| Compound | Space group | System | Functional | Remark | Result | experimental value |
|---|---|---|---|---|---|---|
| Sr2ZnGeN | P21/m | (010) surface, 3.8 Å film | HISS | - | ionisation energy 2.67 eV | - |
| Ti₃MoRh | Cmcm, No. 63 | (001) surface plane, d_slab = 6.6 Å | PET-MAD-S 1.6 (machine-learned potential) | - | specific surface energy 2.55 J/m2 | - |
| In4Se3S | - | Ga substituting for In (site 1 of 4) in a sheet, 12.5% Ga | HSE06 | - | CBM depth below vacuum 4.18 eV | - |
| PtZn₃ | I4/mmm, No. 139 | - | PBEsol | - | DOS near EF (about ±0.2 eV) 0.285 states/eV per atom | - |
| Sr₂InSn | P2₁/m, No. 11 | Hf-on-Sr substitution (HfSr) (next to 4 In and 3 Sn), 1 of 16 replaced | r2SCAN | - | cell length a 6.556 Å; lattice parameter b 4.631 Å; c 9.521 Å; average of the 7 shortest interatomic distances from the doping site 3.230 Å; volume change per atom -3.136 % | - |
| YCu₃O₄ | Pm3̄n, No. 223 | P-on-O substitution (PO), 1 of 16 replaced | HSE06 | - | DOS near EF (about ±0.4 eV) 0.274 states/eV per atom | - |
| K₃NaAu₂Bi₂ | Pm, No. 6 | - | revTPSS | doubtful: it includes the strain energy of another functional's geometry | E_form -0.33 eV atom⁻¹ | - |
| MnAgAl₂ | P4/mmm, No. 123 | (110) surface plane, d_slab = 9.8 Å | HSE06 | doubtful: it includes the strain energy of another functional's geometry | specific surface energy 1.18 J/m2 | - |
| ScHfIrPd | F-43m | (110) surface, 9.2 Å film | MVS | - | work function 3.94 eV | - |
| Y₃NiAl₃ | P1̄, No. 2 | Au-on-Ni substitution (AuNi), 1 of 4 replaced | vdW-DF2 | doubtful: the average over energy may be far from the value at the Fermi level itself, and can even change the other way | DOS near EF (about ±0.4 eV) 0.924 states/eV per atom | - |
| HfZr4CN4 | I4mm | Ti substituting for Zr (site 3 of 4), 1 in 20 | r2SCAN | - | cell length a 3.245 Å; c 22.94 Å; average of the 6 shortest interatomic distances from the doping site 2.252 Å; volume change per atom -0.739 % | - |
| CoPtNi₃Al₃ | P4mm, No. 99 | - | HSE06 | - | DOS near EF (about ±0.2 eV) 0.337 states/eV per atom | - |
| ZrAg₄ | - | (110) thin film, slab thickness ca. 14 Å, Miller indices {210} in the underlying cubic lattice, Au substitution at the outermost Ag positions | vdW-DF-cx | - | DOS near EF (about ±0.2 eV) 0.425 states/eV per atom | - |
| GaAlAsSb | Cm, No. 8 | - | r²SCAN+D3(BJ) | - | theoretical largest gap near EF 0.732 eV; theoretical HOMO-LUMO energy gap ΔEHL 0.732 eV | - |
| Sc₅In₂Al | I4/mmm, No. 139 | - | PBEsol | - | E_form -0.36 eV atom⁻¹ | - |
| Sc₅Te₂ | Cmcm, No. 63 | neutral Te interstitial (Teᵢ), 28 atoms per supercell | LDA | - | DOS near EF (about ±0.4 eV) 0.976 states/eV per atom | - |
| CaCu6Ge2 | P4/mmm | - | PBEsol | - | DOS near EF (about ±0.4 eV) 0.318 states/eV per atom | - |
| CsAlTe₂ | C2/c, No. 15 | (100) surface plane, d_slab = 11.1 Å | PBEsol | - | CBM depth below vacuum 2.85 eV | - |
| LiNbO3-type MgTiO₃ | - | W-on-Mg substitution (WMg), 1 of 8 replaced | r2SCAN | - | energy of substitution 5.04 eV | - |
| MgHfNi | P-62m | - | r²SCAN+rVV10 | - | atomic volume 16.6 A^3/atom | - |
| SrS₂ | C2/c, No. 15 | (010) surface plane, d_slab = 6.7 Å | r2SCAN | - | ionisation energy 4.08 eV | - |
| ordered CdSe₀.₄Te₀.₆ | Cm, No. 8 | Sb-on-Se substitution (SbSe), 1 of 6 replaced | HSE06 | - | theoretical largest gap near EF 0.996 eV; theoretical HOMO-LUMO energy gap ΔEHL 0.000 eV | undoped CdSe0.4Te0.6 (alloy): band gap 1.32 eV (minimum of gap versus composition) |
| Nb₃Al₂C | P4₁32, No. 213 | (001) surface plane, d_slab = 3.5 Å | HSE06 | - | theoretical electronic band gap 0.00 eV | - |
| AgCuAl₂S₄ | I4̄2m, No. 121 | Ga-on-Al substitution (GaAl), 1 of 8 replaced | PBE0-1/3 | - | theoretical largest gap near EF 3.833 eV; theoretical HOMO-LUMO energy gap ΔEHL 3.833 eV | - |
| Ta₂Ni₂GeSi | Pmc2₁, No. 26 | (110) surface plane, d_slab = 9.8 Å | BEEF-vdW | - | work function 5.19 eV | - |
| Mn3Co5Ni2 | P4/mmm | (110) surface, 3.4 Å film | PBEsol+SOC | not the ground state | specific surface energy 2.67 J/m2 | - |
| Sr₂LaInTe₄ | P2/m, No. 10 | neutral La-on-Sr antisite defect (LaSr) (site 1 of 2), 32-atom supercell, elemental reference states | PBEsol | - | formation energy E_f 0.04 eV | - |
| LaScNiS₃ | P2₁/m, No. 11 | (010) surface plane, d_slab = 9.3 Å | HLE16 | doubtful: so small a gap may close between the k-points | theoretical electronic band gap 0.06 eV | - |
| Si₄C₃Ge | Pmc2₁, No. 26 | - | PET-MAD-S 1.6 (machine-learned potential) | - | atomic volume 12.5 A^3/atom | - |
| K₂NbCl₆ | P3̄m1, No. 164 | - | optB88-vdW | - | DOS near EF (about ±0.4 eV) 0.732 states/eV per atom | - |
| TaW₅Mo₄ | P4/mmm, No. 123 | - | PBEsol | - | atomic volume 15.7 A^3/atom | - |
| SrAuSbSe₃ | P2₁/m, No. 11 | (010) surface plane, d_slab = 6.0 Å | HSE06 | - | CBM depth below vacuum 3.73 eV | - |